First-principles data

At the PBE+D2 level, Ag$_{3}$ClCrO$_{4}$ [P4/nmm] (remark: doubtful: it includes the strain energy of another functional's geometry) shows an enthalpy of formation of -0.94 eV atom⁻¹. At the SevenNet-l3i5 (machine-learned potential) level, Al$_{2}$GaInN$_{4}$ [Pm] shows an enthalpy of formation of -0.78 eV atom⁻¹. At the DFT-r2SCAN level, CoH$_{6}$VZr$_{2}$ [Amm2] (remark: doubtful: it includes the strain energy of another functional's geometry) shows an enthalpy of formation of -0.37 eV atom⁻¹. At the PET-MAD-S 1.6 (machine-learned potential) level, Ge$_{2}$MoSi$_{2}$W [C2/m] shows an enthalpy of formation of -0.15 eV atom⁻¹. At the DFT-PBE level, CoFe$_{14}$Pd [Pm$\bar{3}$m] shows an enthalpy of formation of 0.01 eV atom⁻¹. At the DFT-PBE level, HfTi2N3 [Immm] shows an enthalpy of formation of -1.67 eV atom⁻¹. According to PET-OMat-S (machine-learned potential), AlCuNi [P3m1] has an enthalpy of formation of -0.15 eV atom⁻¹. At the DFT-r2SCAN level, Al3NPAs [Imm2] shows an enthalpy of formation of -0.73 eV atom⁻¹. When BaF2 (Fm-3m) is measured, the formation enthalpy is -286.5 kcal/mol. At the DFT-PBE level, cubic BaF$_{2}$ shows an enthalpy of formation of -3.86 eV atom⁻¹. At the DFT (LDA) level, OPd$_{2}$Se [Fmmm] shows an enthalpy of formation of -0.28 eV atom⁻¹. According to rSCAN, scheelite-type LuO$_{4}$V (remark: doubtful: it includes the strain energy of another functional's geometry) has an enthalpy of formation of -3.28 eV atom⁻¹. At the DFT-PBEsol level, HfN$_{5}$Ti$_{4}$ [Immm] shows an enthalpy of formation of -1.94 eV atom⁻¹.